DFT results

When Te-doped InAlP₂ (P4̅m2), 3.12% Te_P, 6.8×10²⁰ cm⁻³ (ordered alloy, neutral dopants in a periodic supercell, undoped r2SCAN lattice parameters, without SOC) is calculated with HSE06 on r²SCAN geometries (remark: this method missed its lab check), the optical effective mass of the undoped host in the rigid-band approximation at the same electron concentration is 0.430 m_0 and the bare plasma frequency ω_p of the pristine host under rigid-band n-type doping to the same carrier density is 1.48 eV.

When α-Ga₂O₃ (R-3c) containing 1.3×10²¹ cm⁻³ substitutional Zr on Ga sites (3.12% site fraction) (periodic dopants in charge state q = 0, undoped lattice parameters from r2SCAN, w/o SOC) is calculated with LAK on r²SCAN geometries (remark: the same calculation in HSE06 missed its lab check), the optical effective mass of the undoped host in the rigid-band approximation at the same electron concentration is 0.438 m_0 and the bare plasma frequency ω_p of the pristine host under rigid-band n-type doping to the same carrier density is 2.02 eV.

When α-Ga₂O₃ (R-3c) containing 1.3×10²¹ cm⁻³ substitutional Sn on Ga sites (3.12% site fraction) (periodic dopants in charge state q = 0, undoped lattice parameters from r2SCAN, w/o SOC) is calculated with r2SCAN meta-GGA (remark: the same calculation in HSE06 missed its lab check), the optical effective mass of the undoped host in the rigid-band approximation at the same electron concentration is 0.438 m_0 and the bare plasma frequency ω_p of the pristine host under rigid-band n-type doping to the same carrier density is 2.02 eV.

When 2H-WSe₂ (space group P63/mmc) with P replacing 1% of the Se atoms (3.2×10²⁰ cm⁻³) (ordered uncharged dopants in a bulk layered crystal, r2SCAN+rVV10-optimized lattice of the undoped material, spin-orbit effects ignored) is calculated with r²SCAN on r²SCAN+rVV10 geometries (remark: the same calculation in HSE06 missed its lab check), the m_opt (pristine host, rigid-band model, equal hole density) is 0.855 m_0 and the bare plasma frequency ω_p of the pristine host under rigid-band p-type doping to the same carrier density is 0.721 eV.

When cubic BN (F-43m) with C/(C+N) = 3.12% (2.7×10²¹ cm⁻³) (neutral dopants in a periodic supercell, lattice constants fixed at the undoped r2SCAN values, -43m site symmetry, without SOC) is calculated with TASK on r²SCAN geometries (remark: the same calculation in HSE06 missed its lab check; another form is close in energy, and other methods may prefer it), the m_opt (pristine host, rigid-band model, equal hole density) is 0.693 m_0 and the bare plasma frequency ω_p of the pristine host under rigid-band p-type doping to the same carrier density is 2.30 eV.